DFT (r2SCAN) predicts that an O atom (bonded to 3 In and 1 Ga; 3.04 Å from the defect) at interstitial H (charge -1; as H on metal; nearest metals In at 1.8 Å, Zn at 1.8 Å, In at 2.8 Å, Zn at 2.8 Å and Zn at 3.0 Å) in amorphous In-Ga-Zn oxide (In:Ga:Zn = 3:1:2) (remark: such values missed their lab check; a learned potential made the glass; usually not the lowest form at this charge; includes a lasting rearrangement of the glass) has a NQCC C_Q for ¹⁷O of 3.48 MHz and an asymmetry η<sub>Q</sub> of the quadrupole coupling tensor of 0.15. HSE06 on r2SCAN geometries gives an O atom (bonded to 4 In; 3.11 Å from the defect) at an O vacancy (charge +2; the missing O was bonded to 4 In; nearest metals In at 2.2 Å, In at 2.2 Å, In at 2.7 Å, In at 3.4 Å and In at 3.7 Å) in In-Ga-Zn oxide (amorphous, 4:1:1 metal atomic ratio) (remark: such values missed their lab check; a learned potential made the glass; includes a lasting rearrangement of the glass) a NQCC C_Q for ¹⁷O of -2.01 MHz. DFT (r2SCAN) predicts that an O atom (bonded to 1 Ga and 2 Zn; 3.43 Å from the defect) at an O vacancy (charge 0; the missing O was bonded to 2 In and 1 Zn; nearest metals In at 1.8 Å, Zn at 2.1 Å, In at 2.5 Å, Ga at 3.1 Å and Ga at 3.6 Å) in amorphous InGaZnO4 of low density (5.24 g/cm³) (remark: such values missed their lab check; a learned potential made the glass) has a NQCC C_Q for ¹⁷O of 4.65 MHz and an asymmetry η<sub>Q</sub> of the quadrupole coupling tensor of 0.32. LAK on r2SCAN geometries gives an O atom (bonded to 1 In and 2 Ga; 3.09 Å from the defect) at an O vacancy holding two H (charge 0; as two H on metals; the missing O was bonded to 2 In, 1 Ga and 1 Zn; nearest metals Zn at 1.9 Å, Ga at 2.1 Å, In at 2.5 Å, In at 3.1 Å and In at 3.6 Å) in In-Ga-Zn oxide (amorphous, 3:2:1 metal atomic ratio) (remark: such values missed their lab check; a learned potential made the glass; the sign means little, as η is near 1) a NQCC C_Q for ¹⁷O of 3.71 MHz. r2SCAN with semicore states predicts that an O atom (bonded to 2 In and 2 Zn at 1.95 to 2.19 Å) in In-Ga-Zn oxide (amorphous, 4:2:3 metal atomic ratio) (quenched structure 1, no defects) (remark: such values missed their lab check; a learned potential made the glass) has a NQCC C_Q for ¹⁷O of -2.25 MHz. DFT (r2SCAN) predicts that an O atom (bonded to 1 In and 2 Zn; 3.20 Å from the defect) at an O vacancy holding one H (charge -1; as H on metal; the missing O was bonded to 2 In and 2 Zn; nearest metals Zn at 1.8 Å, In at 2.0 Å, Zn at 2.3 Å, In at 2.7 Å and In at 3.7 Å) in In-Ga-Zn oxide (amorphous, 5:1:6 metal atomic ratio) (remark: such values missed their lab check; a learned potential made the glass; it may ionize in a larger cell; metals trap two of the electrons, and in HSE06 such forms are almost never as stable as charge +1) has a NQCC C_Q for ¹⁷O of -4.02 MHz and an asymmetry η<sub>Q</sub> of the quadrupole coupling tensor of 0.78. HSE06 on r2SCAN geometries gives an O atom (bonded to 3 In and 1 Zn; 2.68 Å from the defect) at an O vacancy holding one H (charge -1; as H on metal; the missing O was bonded to 2 In and 1 Zn; nearest metals Zn at 1.8 Å, In at 2.1 Å, In at 2.3 Å, In at 3.3 Å and In at 3.4 Å) in In-Ga-Zn oxide (amorphous, 2:1:3 metal atomic ratio) (remark: such values missed their lab check; a learned potential made the glass; metals trap two of the electrons, and in HSE06 such forms are almost never as stable as charge +1; includes a lasting rearrangement of the glass) a NQCC C_Q for ¹⁷O of 1.49 MHz. DFT (r2SCAN) predicts that an O atom (bonded to 1 In and 3 Zn; 3.41 Å from the defect) at interstitial H (charge +1; as a hydroxyl; nearest metals Zn at 2.5 Å, Zn at 2.5 Å, Zn at 2.5 Å, Zn at 2.6 Å and Zn at 2.7 Å) in amorphous In-Zn oxide (In:Zn = 1:5) (remark: such values missed their lab check; a learned potential made the glass) has a NQCC C_Q for ¹⁷O of -2.48 MHz and an asymmetry η<sub>Q</sub> of the quadrupole coupling tensor of 0.24.